DFT results

Formula	Space group	Functional	Magnetic moment [Bohr magnetons per atom]
CdMgF$_4$	I4$_1$/a	r²SCAN	0.00
CoTiHfH$_4$	R3m	r2SCANh	0.43